Simulation summary

compound & system & method & remark & E(pre-reaction complex) − E(surface) − E(gas-phase reactant) [eV] & ΔE from infinitely separated reactants to infinitely separated products [eV] & final-state energy with the by-product desorbed, referenced to the isolated reactants (best site found) [eV] & reaction energy from isolated reactants to adsorbed products (before desorption) [eV] & volatile by-product desorption energy [eV] \\
\hline
α-cristobalite SiO₂(101) with a single-silanol density of 4.9 nm⁻² & reaction O-H* + SiH3(NiPr2) → O-SiH2(NiPr2)* + H2 (first ligand exchange), 1.63 nm² cell & r²SCAN+rVV10 & not checked against measurements & -0.87 & -1.53 & -1.62 & -1.60 & 0.07 \\